Crystal	Space group	System	Theory	Remark	Result
amorphous InGaZnO4 (cooled at 3 K/ps)	-	O atom (bonded to 1 In, 1 Ga and 1 Zn; 2.36 Å from the defect) at an O vacancy holding one H (charge -1; as H on metal; the missing O was bonded to 2 Ga and 1 Zn; nearest metals Ga at 1.6 Å, Zn at 1.7 Å, Ga at 2.1 Å, Ga at 3.1 Å and Zn at 3.5 Å)	DFT-r2SCAN	such values missed their lab check; a learned potential made the glass; it may ionize in a larger cell; metals trap two of the electrons, and in HSE06 such forms are almost never as stable as charge +1; the sign means little, as η is near 1	NQCC C_Q for ¹⁷O -4.26 MHz; η (EFG) 0.90
bare TiN(100) slab	-	reaction MoCl5 → MoCl5* (between the inhibitors) at a full inhibitor layer of benzotriazole (bound by benzotriazole → C6H4N3* + ½ H2; 5.0 per nm²), less one molecule per cell,, 1.78 nm² supercell	rev-vdW-DF2//r²SCAN+rVV10	not checked against measurements	ΔE, separated reactants → adsorbed products -0.80 eV
hydroxylated (101) face of α-cristobalite SiO₂ with 4.9 OH nm⁻² present as single silanols	-	band of the O-H stretch of OH bonded to Hf (the 3rd highest in wavenumber of 3 such; one mode per cell) at the reacting site before the step Hf-O-H* + SiH3(NiPr2) → Hf-O-SiH3* + HNiPr2 (earlier: HfCl4 binds at O-H and loses Cl as HCl, then H2O replaces the grafted group's Cl with OH, releasing HCl (three times)), cell area 1.6 nm²	DFT-PBEsol	-	mean length of the bonds involved in the stretch 0.973 Å
tetragonal (P42/nmc) Hf₀.₅Zr₀.₅O₂ co-doped with 12.5 at.% Y and 12.5 at.% Nb (cation basis)	-	unstressed, disorder represented by a single Hf₁₂Zr₁₂Y₄Nb₄O₆₄ quasirandom cell	DFT-r2SCAN	the same calculation in r2SCAN+rVV10 missed its lab check	mean static dielectric constant at fixed strain 38.9; smallest eigenvalue of the static ε_r tensor at zero strain change 21.8; intermediate principal component of the static permittivity tensor (clamped) 45.0; greatest principal value of the static relative permittivity tensor at zero strain change 50.0
As monomer on bare InAs(110)	-	-	rev-vdW-DF2	not checked against measurements	E_ads (vs. isolated atom, negative = bound) -2.059 eV
MoO2(acac)2 adsorbed on Mo(110) precovered with 9.1 H per nm²	-	1.75 nm² cell, acac: acetylacetonate	RPBE//rev-vdW-DF2	the same calculation in rev-vdW-DF2 missed its lab check on clean surfaces; an adsorbed state may be short-lived	ΔΔE_ads vs. clean surface (positive = weaker binding) 0.53 eV
amorphous In-Ga-Zn oxide (In:Ga:Zn = 1:3:2)	-	O atom (bonded to 2 Ga and 1 Zn; 2.48 Å from the defect) at an O vacancy holding one H (charge -1; as H on metal; the missing O was bonded to 1 In and 3 Ga; nearest metals Ga at 1.8 Å, Ga at 2.2 Å, In at 2.2 Å, Ga at 2.4 Å and Ga at 3.0 Å)	LAK on r²SCAN geometries	such values missed their lab check; a learned potential made the glass; metals trap two of the electrons, and in HSE06 such forms are almost never as stable as charge +1; includes a lasting rearrangement of the glass; the sign means little, as η is near 1	NQCC C_Q for ¹⁷O 4.95 MHz
gas-phase dissociation SiCl3(NMe2)⁺ → SiCl2(NMe2)⁺ + Cl	-	-	ωB97M-V//ωB97X-D3(BJ)	not checked against measurements	dissociation energy D_0 2.80 eV
cyclic adsorbate CH₂CH₂CH₂CH₂CH on the Si termination of TiSi(210) (lattice constants a > c > b)	-	-	rev-vdW-DF2	-	q_ads (Bader) -0.64 e; work function change upon adsorption at one adsorbate per 0.97 nm² -0.63 eV; highest harmonic wavenumber of the adsorbate 3004 cm⁻¹
Nb	Im3̄m, no. 229	jump of one solute Hf atom into a neighboring Nb vacancy, d = 2.86 Å, Δ(x, y, z) = (0.5, 0.5, 0.5) in fractional coordinates	LAK + a wind-force scattering model	the same calculation in r2SCAN missed its lab check; its sign is often wrong in transition metals	electromigration wind-force coefficient K, Z*_wind × ρ, with j parallel to the jump vector (negative = force in the direction of electron flow) 81 uOhm cm
the gas-phase reaction Al(CH3O)(CH3)2 → Al(CH3)2 + CH3O	-	-	rev-vdW-DF2//PBE0-D3(BJ)	not checked against measurements	enthalpy of reaction at 298 K 460.8 kJ/mol
dissociation of adsorbed SiF₃I into adsorbed SiF₂I and an adsorbed F atom on Ni-terminated δ-Ni₂Si(100) (axes b < a < c)	-	-	harmonic transition-state theory on r²SCAN+rVV10//rev-vdW-DF2	the same calculation in rev-vdW-DF2 missed its lab check on barriers; a bond is so stretched that an adsorbate may be little more than its pieces; DFT didn't follow the whole path	log10 of the reverse reaction rate per site in s⁻¹ at unit coverages and 300 °C -1.5